Computed values

Q: What does DFT (r2SCAN) give for MgPbRb2F6 in Fm-3m, no. 225?
A: The electron DOS effective mass is 6.1 m_0, the Nc at 300 K is 3.8e+20 cm⁻³, the energy distance from the lowest conduction band to the next is 0.39 eV, the hole effective mass mh* is 4.3 m_0, the hole DOS mass mdh is 14 m_0 and the effective density of states in the valence band at 300 K is 1.3e+21 cm⁻³.

Q: What does DFT (r2SCAN) give for ordered Mg0.5Cd0.5S in I41/amd, no. 141?
A: The electron DOS effective mass is 0.42 m_0, the Nc at 300 K is 6.9e+18 cm⁻³, the energy distance from the lowest conduction band to the next is 0.00 eV, the hole effective mass mh* is 0.61 m_0, the hole DOS mass mdh is 3.3 m_0 and the effective density of states in the valence band at 300 K is 1.5e+20 cm⁻³.

Q: What does DFT (r2SCAN) give for CrKTeO6 in P312, no. 149?
A: The electron DOS effective mass is 25 m_0, the Nc at 300 K is 3.2e+21 cm⁻³, the energy separation to the next conduction band of the same spin is 0.07 eV, the hole effective mass mh* is 8.4 m_0, the hole DOS mass mdh is 6.9 m_0 and the effective density of states in the valence band at 300 K is 4.5e+20 cm⁻³.

Q: What does DFT (r2SCAN) give for Cu3SrO4 in Cmmm, no. 65?
A: The electron DOS effective mass is 5.6 m_0, the Nc at 300 K is 3.3e+20 cm⁻³, the energy separation to the next conduction band of the same spin is 0.00 eV, the hole effective mass mh* is 1.0 m_0, the hole DOS mass mdh is 3.9 m_0 and the effective density of states in the valence band at 300 K is 1.9e+20 cm⁻³.

Task: estimate the r2SCAN+rVV10 result for C25H24AgN8O3P in P1, no. 1.
Answer: electron DOS effective mass 9.5 m_0, Nc at 300 K 7.4e+20 cm⁻³, energy distance from the lowest conduction band to the next 0.04 eV, hole DOS mass mdh 17 m_0, effective density of states in the valence band at 300 K 1.8e+21 cm⁻³ and energy separation between the two highest valence bands 0.15 eV

Q: What does r2SCAN+rVV10 give for C20H12Cl2N2Pd in P-1, no. 2?
A: The electron DOS effective mass is 2.7 m_0, the Nc at 300 K is 1.1e+20 cm⁻³, the energy distance from the lowest conduction band to the next is 0.05 eV, the hole effective mass mh* is 14 m_0, the hole DOS mass mdh is 7.2 m_0 and the effective density of states in the valence band at 300 K is 4.8e+20 cm⁻³.

Q: What does r2SCAN+rVV10 give for NaRb5O2Se in P4/mmm, no. 123?
A: The electron DOS effective mass is 0.46 m_0, the Nc at 300 K is 7.8e+18 cm⁻³, the energy distance from the lowest conduction band to the next is 2.35 eV, the hole effective mass mh* is 3.8 m_0, the hole DOS mass mdh is 9.7 m_0 and the effective density of states in the valence band at 300 K is 7.5e+20 cm⁻³.

Q: What does DFT (r2SCAN) give for MgIn2O4 in P4122?
A: The electron DOS effective mass is 0.25 m_0, the Nc at 300 K is 3.1e+18 cm⁻³, the energy distance from the lowest conduction band to the next is 2.56 eV, the hole effective mass mh* is 3.6 m_0, the hole DOS mass mdh is 9.2 m_0 and the effective density of states in the valence band at 300 K is 7e+20 cm⁻³.

Q: What does DFT (r2SCAN) give for Sr3CdTa2O9 in C2?
A: The electron DOS effective mass is 2.9 m_0, the Nc at 300 K is 1.2e+20 cm⁻³, the energy distance from the lowest conduction band to the next is 0.12 eV, the hole effective mass mh* is 2.1 m_0, the hole DOS mass mdh is 8.5 m_0 and the effective density of states in the valence band at 300 K is 6.2e+20 cm⁻³.

Q: What does DFT (r2SCAN) give for CuBiO3 in P21/c, no. 14?
A: The electron DOS effective mass is 3.2 m_0, the Nc at 300 K is 1.4e+20 cm⁻³, the energy distance from the lowest conduction band to the next is 0.00 eV, the hole effective mass mh* is 1.6 m_0, the hole DOS mass mdh is 1.8 m_0 and the effective density of states in the valence band at 300 K is 6.2e+19 cm⁻³.

Task: estimate the DFT (r2SCAN) result for Ga5Gd3O12 in Ia-3d, no. 230.
Answer: electron DOS effective mass 0.34 m_0, Nc at 300 K 5e+18 cm⁻³, energy separation to the next conduction band of the same spin 0.86 eV, hole effective mass mh* 13 m_0, hole DOS mass mdh 14 m_0 and effective density of states in the valence band at 300 K 1.3e+21 cm⁻³

Task: estimate the DFT (r2SCAN) result for ZnBeNaAs2 in C2/m, no. 12.
Answer: electron DOS effective mass 1.0 m_0, Nc at 300 K 2.6e+19 cm⁻³, energy distance from the lowest conduction band to the next 0.98 eV, hole effective mass mh* 0.24 m_0, hole DOS mass mdh 0.57 m_0 and effective density of states in the valence band at 300 K 1.1e+19 cm⁻³

Task: estimate the r2SCAN+U result for Li2CoPO4F in Pnma, no. 62.
Answer: electron DOS effective mass 33 m_0, Nc at 300 K 4.8e+21 cm⁻³, energy separation to the next conduction band of the same spin 0.00 eV, hole effective mass mh* 4.3 m_0, hole DOS mass mdh 4.1 m_0 and effective density of states in the valence band at 300 K 2.1e+20 cm⁻³

Q: What does r2SCAN+rVV10 give for C6H2Br2ClF in P21/c, no. 14?
A: The electron DOS effective mass is 4.9 m_0, the Nc at 300 K is 2.7e+20 cm⁻³, the energy distance from the lowest conduction band to the next is 0.00 eV, the hole effective mass mh* is 4.9 m_0, the hole DOS mass mdh is 8.5 m_0 and the effective density of states in the valence band at 300 K is 6.2e+20 cm⁻³.

Q: What does r2SCAN+rVV10 give for PuEr2Cs3S6 in C2/m, no. 12?
A: The electron DOS effective mass is 6.0 m_0, the Nc at 300 K is 3.7e+20 cm⁻³, the energy separation to the next conduction band of the same spin is 0.03 eV, the energy separation to the opposite-spin conduction band minimum is 0.24 eV, the hole DOS mass mdh is 13 m_0 and the effective density of states in the valence band at 300 K is 1.1e+21 cm⁻³.

Q: What does DFT (r2SCAN) give for TiAg2Li2S4 in I-42m, no. 121?
A: The electron DOS effective mass is 3.4 m_0, the Nc at 300 K is 1.5e+20 cm⁻³, the energy distance from the lowest conduction band to the next is 0.10 eV, the hole effective mass mh* is 0.93 m_0, the hole DOS mass mdh is 2.8 m_0 and the effective density of states in the valence band at 300 K is 1.2e+20 cm⁻³.